According to r²SCAN+rVV10, the (10-10) surface of RhB [P63/mmc] (5.8 Å film) has a density of states within about 0.2 eV of the Fermi level of 0.198 states/eV per atom.
According to MACE-MPA-0 (machine-learned potential), Cl substituting for Ge in antifluorite Mg2Ge [Fm-3m] (1 in 16) has a substitution energy of 0.00 eV.
According to DFT (PBEsol), the (11-20) surface plane of HfZrN [P3m1] (slab thickness = 8.1 Å) has a work function of 3.12 eV.
According to HISS, the (100) surface plane of PtGaS [P2<sub>1</sub>] (slab thickness = 11.0 Å) has an ionization potential of 5.59 eV.
According to DFT (r2SCAN), a neutral Co-on-Al antisite in Mn3Co4Al [I4/mmm] (32-atom cell) has a mean outward shift of the defect site's first shell of neighbours of -0.058 Å and a largest shift of a host atom of 0.058 Å.
At the DFT (r2SCAN) level, Mn<sub>7</sub>PdN<sub>2</sub> [P4/mmm] shows a density of states within about 0.4 eV of the Fermi level of 0.644 states/eV per atom, a spin polarisation near the Fermi level of -54.99 % and a largest spin moment on one atom of 4.019 μB.
According to hybrid DFT (HSE06), a (10-10) film of Y<sub>4</sub>PdZn<sub>2</sub>Al (~7 Å slab cut parallel to the {211} planes of the cubic parent structure) has a calculated band gap of 0.00 eV.
According to SevenNet-l3i5+D3(BJ) (machine-learned potential), a sheet of HfSn<sub>2</sub>Se<sub>6</sub> [P-31m] (1-layer-thick film) has a cleavage energy of 0.36 J/m².
At the DFT (PBEsol) level, Au8InSn2 [C2/m] shows an energy of formation of -0.07 eV per atom.
According to DFT (r2SCAN), In at the Ti position (7-fold site) in Ti<sub>3</sub>B<sub>4</sub> [C2/m] (1/15 substitution) has a density of states within about 0.4 eV of the Fermi level of 0.336 states/eV per atom.
According to r²SCAN-L, InAlPSb [R3m] has a calculated gap between filled and empty levels of 0.000 eV.
At the DFT (PBEsol) level, the (0001) surface plane of Pt<sub>2</sub>Cu [P6<sub>3</sub>/mmc] (slab thickness = 13.2 Å) shows a surface energy of 1.31 J/m².
At the r²SCAN+SOC level, the (110) surface plane of PdCuZnAl [F-43m] (slab thickness = 10.6 Å) shows a surface energy of 1.36 J/m².
At the PBEsol+DMFT level, vanadium at the Ga position in 3C-gallium phosphide (1/27 substitution) shows a largest lasting moment of a d shell in the paramagnet of 2.140 μB and a largest instantaneous moment of a d shell of 2.507 μB.
At the WC level, the (0001) surface plane of W<sub>3</sub>Mo<sub>2</sub> [R-3m] (slab thickness = 13.6 Å) (remark: doubtful: it includes the strain energy of another functional's geometry) shows a surface energy of 3.87 J/m².
At the HSE12s level, the (010) surface plane of RuAgO<sub>4</sub> [P-1] (slab thickness = 4.8 Å) (remark: doubtful: it includes the strain energy of another functional's geometry) shows a surface energy of 0.24 J/m².